Simulation summary

## dissociation of Ir(acac)3* into Ir(acac)2* and acac* on Ir(111) with 15.5 preadsorbed Zn atoms per nm², 1.61 nm² cell, acac: acetylacetonate
rev-vdW-DF2 results
breaking Ir-O bond distance at the TS: 2.23 Å
modulus of the imaginary harmonic frequency of the transition structure on a rigid slab: 83 cm⁻¹
net QTAIM charge on the adsorbate in the transition state: -0.63 e
change in forward activation energy on including zero-point energy: -0.11 eV